Calculated properties

## AlNbO4 (aluminium niobate) (I41/a)
SevenNet-l3i5 (machine-learned potential) results
enthalpy of formation: -2.66 eV per atom